DFT results

When the reaction N-H* + Ru(dmpd)2 → N-Ru(dmpd)* + Hdmpd (Ru(dmpd)2 = bis(2,4-dimethylpentadienyl)ruthenium) at a full inhibitor layer of acetic acid (bound by AcOH + NH2* → C2H3O2* + NH3; 4.3 per nm²) on amorphous Si₃N₄ surface with 4.3 NH₂ nm⁻² and 4.3 NH nm⁻² (1.16 nm² surface unit cell, gas-phase pressure of 10 Pa) is calculated with transition-state theory on ωB97M-V//r2SCAN+rVV10 (remark: not checked against measurements; a higher saddle may lie on the way; a spectator ligand has slipped on or left its metal; its edge-sharing tetrahedra may be unusually reactive; one patch of a glass that a learned potential made; the slab has a lower form; with estimated vibrations), the log10 of the net rate per site in s⁻¹, ignoring competing reactions (150 °C) is -34.2, the log10 of the net rate per site in s⁻¹, ignoring competing reactions (250 °C) is -28.1 and the log10 of the net rate per site in s⁻¹, ignoring competing reactions (350 °C) is -23.9.

When an isolated slab with 8 metal-atom layers built from bulk P21/c ZrO₂ in the (011) orientation (top and bottom surfaces each with 1 × (3 O exchanged for 2 N) per 38 Å² cell) is calculated with HSE06 on r2SCAN+rVV10 geometries (remark: not checked against measurements; the k-mesh can miss a band edge), the ionisation energy (mean of both faces) is 5.62 eV, the electron affinity (mean of both faces) is 1.42 eV and the computed band gap (counting any surface states) is 4.19 eV.